Simulation summary

According to RPBE on r2SCAN geometries, dissolved Be in CoSi2 in Fm-3m (rich limits set by the pure elements or spontaneous vacancies, ignoring other compounds) (remark: the same calculation in r2SCAN missed its lab check; this route is in doubt) has an activation energy for Si-vacancy-mediated diffusion at equilibrium under Co-rich conditions, referenced to the most stable site of 2.78 eV and an activation energy for Si-vacancy-mediated diffusion at equilibrium under Si-rich conditions, referenced to the most stable site of 4.26 eV. According to harmonic transition-state theory on optB88-vdW//rev-vdW-DF2, O3* → O2* + O* on Rh(211) already carrying 2.8 × 10¹⁴ CH2CHCH2/cm² (supercell area of 1.07 nm²) (remark: the same calculation in rev-vdW-DF2 missed its lab check on clean surfaces' barriers; an adsorbed state may be short-lived; it may split as it lands; the layer rearranges into a higher form than its reference, and a lower one may exist; no saddle, as the path falls straight to the products) has a log10(kf/s⁻¹) at 200 °C of 13.0, a log10(kf/s⁻¹) at 300 °C of 13.1 and a log10(kf/s⁻¹) at 400 °C of 13.1. At the r2SCAN+rVV10 level, the band of the antisymmetric C-H stretch of CH3 bonded to C (2 modes per cell) at the reacting site after the step O-H* + Si(nPr)Cl3 → O-Si(nPr)Cl2* + HCl on HfO2(-111) (monoclinic, hydroxylated, terminal OH 2.3/nm², bridging OH 2.3/nm²) (1.3 nm² surface cell) (remark: not checked against measurements; the product may have lower forms) shows an infrared intensity per cell for polarization perpendicular to the surface of 1.2 km/mol. At the DFT (r2SCAN) level, an ordered alloy with silicon at a site fraction x = 1/8 on the arsenic sublattice of As1 Ga1 in F-43m (F-43m Ga8As7Si cell, zero net charge, (111)[11-2] shear deformation with all other strains free to relax) shows a shortest interatomic distance d(Ga–As) at the highest stress for pairs that were neighbours before straining of 2.42 angstrom, a max. Ga-As interatomic distance at max. stress (zero-strain neighbor list) of 2.57 angstrom, a shortest interatomic distance d(Ga–Si) at the highest stress for pairs that were neighbours before straining of 2.38 angstrom and a max. Ga-Si interatomic distance at max. stress (zero-strain neighbor list) of 2.48 angstrom. According to one-shot HSE06 on r2SCAN+rVV10 orbitals and geometries, a polar o-phase (Pca21) ZrO2 (001) film with 6 layers of metal ions and vacuum on both sides (P ∥ c, 1×2 lateral cell, 2 OH⁻ on the positive end and 2 H⁺ on the negative end, 1 Zr replaced by Ta and 1 O replaced by N per 53 Å² cell, dopants in cation layer 1 counted from the negative face) (remark: the same calculation in r2SCAN+rVV10 missed its lab check) has an E_seg, energy with the dopant at the segregated site minus that with it at the film center of -0.979 eV per Ta. At the rev-vdW-DF2 level, the dissociation of adsorbed CH3OH into adsorbed CH3O and H on Ru(0001) with 1.3 preadsorbed Cp ligands per nm² (supercell area of 1.59 nm²) (remark: this method missed its lab check on clean surfaces' barriers; the clean surface's cell may differ in width) shows a transition-state energy relative to that on the clean surface, both referenced to the gas phase of -0.04 eV. At the RPBE level, Ni in place of Al at the Σ = 5 (310) symmetric tilt grain boundary (tilt axis [001]) in θ-CuAl2 (0.91 nm² per solute atom) (remark: not checked against measurements) shows a lowest segregation energy, referenced to a substitutional site in bulk CuAl2 (negative values favour segregation) of -0.91 eV. According to LAK on r2SCAN geometries, an In atom (neighbours O at 2.05, 2.05, 2.13, 2.13 and 2.48 Å; nearest metal Zn at 3.21 Å; 3.12 Å from the defect) at interstitial H (charge +1; as a hydroxyl; nearest metals Zn at 2.3 Å, Zn at 2.4 Å, In at 2.7 Å, Zn at 2.9 Å and In at 2.9 Å) in indium zinc oxide (amorphous, 2 In per 1 Zn) (remark: such values missed their lab check, which had only other elements; a learned potential made the glass) has a ¹¹⁵In C_Q of 203 MHz and an electric field gradient asymmetry parameter of 0.78. According to rev-vdW-DF2 on r2SCAN+rVV10 geometries, one H2O molecule in amorphous MgSiO3 network (most favorable site in one cell, center to nearest glass atom 2.52 Å before insertion, shortest contact after insertion 1.73 Å for H–O) (remark: not checked against measurements; a learned potential made the glass; for the intact gas, which may also react with the glass) has a solution energy (relative to the free gas, negative if bound) of -1.32 eV. According to DFT (LDA), perovskite-phase BaTiO3 with Ca occupying 1 of the Ba sites and Hf occupying 1 of the Ti sites in 8 formula units (one quasi-random atomic arrangement, vanishing stress tensor, symmetry R3m, pseudo-cubic axes a, b, c from shortest to longest) (remark: not checked against measurements) has a unit cell parameter a of 3.961 angstrom, a b-axis lattice constant of 3.961 angstrom, a unit-cell edge length c of 3.961 angstrom, a cell volume divided by the number of formula units of 62.15 Å³, a ⟨B–X–B⟩ angle (B = octahedral cation, X = bridging anion) of 173.3 ° and a maximum deviation of the cell angles from 90° of 0.2 °. At the rev-vdW-DF2//r2SCAN+rVV10 level, the reaction O-SiHCl2* + OH → O-SiHCl(OH)* + Cl (ligand's substitution by a radical; following O-H* + SiHCl3 → O-SiHCl2* + HCl; the grafted Si is bonded to one O of the surface) on α-cristobalite SiO2(101) terminated by 4.9 non-geminal single silanol groups per nm² (1.63 nm² supercell) (remark: not checked against measurements) shows an energy change on going from the separated reactants to the separated products of -1.19 eV, a reaction energy from separated reactants to adsorbed products, before desorption of -1.36 eV and a desorption energy E_des (gaseous product) of 0.17 eV. According to transition-state theory on r2SCAN+rVV10, the reaction Al-O + CH3OH → Al-OCH3 + H-O of one molecule with one Al-O bond in amorphous LaAlO3 network (at one 1.72 Å bond between the attacked Al (bonded to 4 O) and the leaving O (bonded to 1 Al and 2 La, at 103° and 143° to the bond), selected for its low transition state) (remark: not checked against measurements; a learned potential made the glass; other bonds change too; the search is unsure in glasses with a metal; rough, as the saddle's unstable mode wasn't resolved; the attacked bond doesn't fully break; a higher saddle may lie on the way; no tunnelling or back reaction) has a log10 per-bond rate (s⁻¹, equilibrated with 1 bar of gas, 400 °C) of -2.1 and a log10 per-bond rate (s⁻¹, equilibrated with 1 bar of gas, 900 °C) of 0.3. At the r2SCAN+rVV10 level, the etch step *Al + *OH + HI(g) → *Al-I + H2O(g) (HI turning OH into H2O) on amorphous Al2O3 (7.2 OH/nm²) (1.11 nm² supercell) (remark: not checked against measurements; one patch of a glass that a learned potential made; other bonds change too; the surface is metastable, as it has a lower form) shows an energy change of reaction, separated reactants to products after desorption of -0.09 eV and a reaction energy from the separated reactants to the adsorbed products, before desorption of -0.74 eV. At the r2SCAN on HSE06 geometries level, Sb on N's site in wurtzite AlN in P63mc (charge +1, spin 1/2, about C3v symmetry, nucleus: Al with 4 N at 1.88 to 1.90 Å, 3.56 Å from the atom with the most spin, mean of 6 alike) (remark: the isotropic part lacks core polarization) shows an a_iso(²⁷Al) of -2.57 MHz and a ²⁷Al anisotropic hyperfine constant b (A∥ = a + 2b) of 0.26 MHz. According to HSE06 on r2SCAN+rVV10 geometries, a bilayer of GaSe-type In2SSe (S-In-In-Se from the bottom) on InSe in AbbA CbbC stacking (stacking notation starts at the bottom, capitals mark anions, common in-plane lattice imposed on the layers) (remark: not checked against measurements) has a valence-band maximum (VBM) energy referenced to the upper vacuum level, at a fraction 0.15 of the path from Γ to K of -6.139 eV, a proportion of the valence-band-edge state localised in layer 1 from the bottom of 60 %, a proportion of the valence-band-edge state localised in layer 2 from the bottom of 40 %, an E_CBM(Γ) − E_vac (top side) of -4.252 eV, a CBM weight on layer 1 from the bottom of 23 % and a CBM weight on layer 2 from the bottom of 77 %. At the r2SCAN+rVV10 level, a shorted capacitor of wurtzite ZnO (0001) between Hf-ended HfN(111) electrodes (8 cation planes thick, rock-salt HfN strained to fit the film, single domain) (remark: not checked against measurements) shows a minimum in-plane principal strain applied to the electrode to match the film (positive for tension) of 1.1 % and an electrode ε1 (higher principal value, matched to film, tensile +) of 1.1 %. At the HISS level, oxygen vacancy in amorphous In–W–Zn–O (In:W:Zn = 3:1:2) (remark: a learned potential made the glass; not checked against measurements) shows a standard deviation across sites of the minimum activation energy for a single vacancy jump, in the +2 charge state of 0.33 eV. According to ωB97M-V//r2SCAN+rVV10, the etch reaction MnCl2(s) + C2H6(g) → MnCl(C2H5)(g) + HCl(g) of MnCl2 bulk in R-3m (remark: only r2SCAN+rVV10 has a lab check's verdict) has an overall reaction energy per atom removed of 4.67 eV. According to ωB97M-V/SMD//B3LYP-D4, the cleavage of the B–O bond in the borosilicate glass model cluster BF2-OSi(OH)3 by aqueous H3PO4 (associative pathway, 3 additional explicit waters, etchant concentration 1 mol/L) (remark: this method missed its lab check; the change with temperature is unreliable; rough, as its top isn't a saddle) has a decadic logarithm of the Eyring–Polanyi rate per bond in s⁻¹ at 80 °C with etchant at 1 mol dm⁻³ of 1.5. At the HSE06 on r2SCAN geometries level, an O atom (bonded to 4 In; 3.80 Å from the defect) at an O vacancy holding two H (charge 0; as two H on metals; the missing O was bonded to 3 In and 1 Zn; nearest metals In at 2.0 Å, Zn at 2.3 Å, In at 2.5 Å, In at 2.5 Å and Zn at 2.6 Å) in amorphous In-Ga-Zn oxide (In:Ga:Zn = 2:1:3) (remark: such values missed their lab check; a learned potential made the glass) shows a ¹⁷O quadrupolar coupling constant C_Q of -2.74 MHz. According to HSE06+D3(BJ)//r2SCAN+rVV10, Cu_6/Cl:Si(100)-(2×1), each dimer atom singly Cl-capped (unreacted adsorbed state) (remark: the same calculation in r2SCAN+rVV10 missed its lab check; an atom lies within the surface; a larger cell may hold a lower, longer shape; rests on an intact structure that is metastable against reacting with the surface; the flat form isn't level) has a heaped or upright minus flat-lying energy difference of -0.34 eV. At the DFT (r2SCAN) level, scandium at the Σ17 (530)[001] symmetric tilt boundary of bcc Mo (0.87 nm² per solute atom) (remark: not checked against measurements) shows a free surface segregation energy E_seg (bulk Mo substitutional reference, most stable site on either fracture surface, exothermic negative) of -1.70 eV. At the DFT (r2SCAN) level, an O atom (bonded to 2 In and 2 Zn; 2.10 Å from the defect) at an O vacancy holding two H (charge 0; as two H on metals; the missing O was bonded to 3 In and 1 Zn; nearest metals In at 1.7 Å, Zn at 2.3 Å, In at 2.4 Å, In at 2.7 Å and In at 3.6 Å) in indium zinc oxide (amorphous, 1 In per 3 Zn) (remark: not checked against measurements; a learned potential made the glass; with the core hole its sign may differ) shows an initial-state O 1s binding energy relative to the average for oxygen in the defect-free film of 0.04 eV and an O 1s binding energy shift in the initial-state approximation, relative to the same atom without the defect of 0.28 eV. According to LAK on r2SCAN geometries, an O atom (bonded to 2 Ga and 1 Zn; 2.82 Å from the defect) at an O vacancy holding one H (charge +1; as H on metal; the missing O was bonded to 2 Ga and 1 Zn; nearest metals Zn at 1.9 Å, Ga at 2.0 Å, Ga at 2.5 Å, Ga at 3.1 Å and Ga at 3.2 Å) in amorphous Ga-Zn oxide (Ga:Zn = 2:1) (remark: such values missed their lab check; a learned potential made the glass) has a ¹⁷O quadrupolar coupling constant C_Q of 5.25 MHz. According to LAK on r2SCAN geometries, a Zn atom (bonded to 4 O; 3.66 Å from the defect) at an O vacancy (charge 0; the missing O was bonded to 2 Ga and 1 Zn; nearest metals Ga at 1.2 Å, Ga at 1.6 Å, Zn at 2.1 Å, Zn at 2.8 Å and Ga at 3.2 Å) in gallium zinc oxide (amorphous, 1 Ga per 1 Zn) (remark: such values missed their lab check; a learned potential made the glass) has a ⁶⁷Zn quadrupolar coupling constant C_Q of 19.7 MHz. At the r2SCAN on r2SCAN+rVV10 geometries level, a surface Ir atom (bonded to O and 9 Ir, and to C of the adsorbate; 1.1 Å below the adsorbate-free surface's top heavy atom) beside intact adsorbed Co(CO)3(NO) on Ir(111) with a quarter monolayer of O adsorbed at fcc hollows in a (2×2) pattern (at a coverage of 0.98/nm²) (remark: partly dissociated, with a bond stretched by over 18%; at best metastable, as a reacted form is lower) shows a ground-state Bader charge of Ir of 0.29 e and a Bader charge of Ir with the core hole (hole charge included) of 0.12 e. According to hybrid DFT (HSE06), a vacancy on the Ga sublattice paired with Al incorporated on the Ga sublattice in Ga1 N1 (total spin moment of 3 μB in the 0 charge state and 2 μB in the -1 charge state) (remark: the spin is unsure; other motions may carry the capture; the carrier moves to other atoms on the way, and a lower barrier may exist; such barriers missed their lab check, and real ones can be far lower) has a Marcus-theory energy barrier to electron capture, initial charge 0 of 0.95 eV. According to DFT (r2SCAN), an ordered alloy with Y on 1 of 16 Cu sites in Cu in Fm-3m (neutral Cu15Y cell of symmetry Im-3m, in tension along [110], other stresses relaxed) has a true tensile stress σ at ε = 1% of 0.96 GPa, a true tensile stress σ at ε = 2.5% of 2.00 GPa, a true tensile stress σ at ε = 3.8% of 2.57 GPa, a true tensile stress σ at ε = 4.4% of 2.74 GPa, a true tensile stress σ at ε = 5% of 2.83 GPa and a true tensile stress σ at ε = 5.8% of 2.84 GPa. At the DD-PBE0 on r2SCAN geometries level, an extra Pt atom in amorphous fluorosilicate glass (SiOF) with 7% F (in charge state +2, EF = (E_VBM + E_CBM)/2, averaged over the most favourable site per cell) (remark: not checked against measurements; the glass is a bond-switching model) shows a solution energy relative to a free platinum atom of 0.71 eV. According to RPBE//rev-vdW-DF2, the decomposition of surface-bound HCHO to surface-bound HCO and H on Si-terminated ZrSi2(021) (c < a < b) has a reaction barrier measured from the adsorbed reactant of 1.29 eV and an ETS − E(gas-phase reactant) of 0.04 eV. At the LAK ΔSCF on r2SCAN geometries level, an N atom (bonded to 4 Ti at 2.04 to 2.20 Å and 1 Hf at 2.30 Å; 2.1 Å from the defect's centre; in the electrode's outer plane against the amorphous HfO2) at a Ti vacancy (in the electrode's outer plane against the amorphous HfO2) in a stack of amorphous HfO2 and amorphous SiO2 between TiN(001) electrodes with 1.7 more O per nm² (remark: atoms' shifts narrowly missed their lab check; one small model of the interface; the stack has a lower, rebuilt form) shows a N 1s chemical shift relative to the same atom in the absence of the defect of -0.60 eV. According to DD-RSH-CAM, Cu incorporated on the Ti sublattice in tetragonal perovskite BaTiO3 (remark: the perfect host is probably unstable at 0 K; not converged with the cell's size; less sure for a partly filled d or f shell; set by a bond between the host's own atoms, which hardly bind the guest; this method missed its lab check) has a (+1/0) donor level above the valence band of 0.92 eV and a donor ionization energy (+1/0) of 3.39 eV.